First-principles data

Si(100)-(2×1):H surface (one H per dimer atom) after substitution of F for H at 3.4 sites/nm², recoil ejection of SiF from the surface, 8.689 eV center-of-mass recoil of SiF along the outward normal, with its Si atom 1.51 Å below the highest atom and 3 Si-Si bonds to the substrate, cell area 1.18 nm², T = 0 K, one trajectory; r²SCAN molecular dynamics; net potential-energy increase ΔEp after 101.8 fs 6.68 eV; net potential-energy increase ΔEp after 128.8 fs 6.85 eV; net potential-energy increase ΔEp after 160.3 fs 6.86 eV